DFT results

Crystal  Case  Theory  Remark  E$_{TS}$ − E$_{IS}$, with the reactants adsorbed separately as the initial state [eV]
reaction Mo(C6H6)2* + O* → Mo(cyclo[CCHCHCHCHCH])(C6H6)* + OH* on Mo(321) precovered with 10.8 O per nm²  periodic surface cell of 1.67 square nanometres  optB88-vdW//rev-vdW-DF2  the same calculation in rev-vdW-DF2 missed its lab check on clean surfaces' barriers; includes a transfer of charge that depends on the cell, and is probably overstated; an adsorbed state may be short-lived; it may split as it lands; the barrier may be too high, as the path starts above the reactants' lowest state  2.60
surface reaction CH$_3$CH(CH)NC(CH$_3$)NCH(CH$_2$)CH$_3$(ads) + O(ads) → CH$_3$CH(CH)NC(CH$_3$)NCH(CH)CH$_3$(ads) + OH(ads) on Co(0001)  -  r2SCAN+rVV10//rev-vdW-DF2  the same calculation in rev-vdW-DF2 missed its lab check; its magnetic state may differ from rev-vdW-DF2's; the barrier may be far too high, as the path may not begin at the reactant's lowest pose  1.18
the reaction CH2C(O)CHCHCHCH* + O* → CH2C(O)CHCHCHC* + OH* on Pt(111)  -  rev-vdW-DF2  this method missed its lab check  1.46
reaction Ru(CH2CHCHCH2)(PhEt)* + O* → Ru(PhEt)* + CH2CHCHCH2O* on Ru(10-11)  PhEt: ethylbenzene  r2SCAN+rVV10//rev-vdW-DF2  the same calculation in rev-vdW-DF2 missed its lab check; an adsorbate's ring lies on the surface, and has nearly left its metal; the barrier may be far too high, as the path may not begin at the reactant's lowest pose; an earlier saddle may be higher  2.42